Simulation summary

Within optB88-vdW, neutral Ag_In (4-fold site) in Sr₂Ag₄In₃Al (#115) (30-atom cell) is found to have a near-Fermi-level density of states (DOS, window half-width ≈ 0.4 eV) of 0.496 states/eV per atom.

Within DFT-PBEsol, Mg₃IrGa₃Ge₂ (#189) is found to have an average volume per atom of 17.4 Å^3/atom.

Within DFT-HSE06, a neutral Ta vacancy (next to 8 W) in Ta4W3Ru (Pmmm) (32-atom cell, from the pure elements) (remark: doubtful: it includes the strain energy of another functional's geometry) is found to have a ΔEf of 6.07 eV.

AgCu(112̄0) surface (#166) (5.5 Å film) was studied in vdW-DF-cx, where its work function Φ equals 4.12 eV.

A (110) thin film of Y₈RuCu₂ (about 10 Å thick (on the ordered crystal's own axes), with La for the outermost Y) was studied in DFT-r2SCAN, where its near-Fermi-level density of states (DOS, window half-width ≈ 0.2 eV) equals 0.735 states/eV per atom, its spin polarization near the Fermi level equals -1.89 % and its maximum spin magnetic moment on a single atom equals 0.197 μ_B.

Within vdW-DF2, TaRh₂ (#12) is found to have a calculated E_gap of 0.00 eV.

V₂MoAu (#123) was studied in PET-OMat-S (machine-learned potential) (remark: without LO-TO splitting), where its highest-frequency Γ mode without LO–TO splitting equals 282 1/cm.

Within DFT-HSE06, neutral Ga_Si in Sc₃NiGa₃Si₂ (#157) (27-atom cell) is found to have a near-Fermi-level density of states (DOS, window half-width ≈ 0.4 eV) of 0.335 states/eV per atom.